First-principles data

monoclinic hafnium oxide (space group P21/c, monoclinic), nearest-neighbor Mg_Hf–Sn_Hf pair by HSE06 -> metastable acceptor ionization energy (0/-) 1.85 eV, metastable Ec − ε(0/-) 3.84 eV, metastable ε(-/2-) − Ev 1.03 eV, metastable Ec − ε(-/2-) 4.66 eV, metastable ε(2-/3-) − Ev 5.02 eV, metastable Ec − ε(2-/3-) 0.67 eV
monoclinic zirconia, nearest-neighbor Cl_O–Sc_Zr pair by r2SCAN -> metastable ε(3+/2+) − Ev -0.42 eV, metastable ε(2+/+) − Ev 0.21 eV, metastable ε(+/0) − Ev 0.09 eV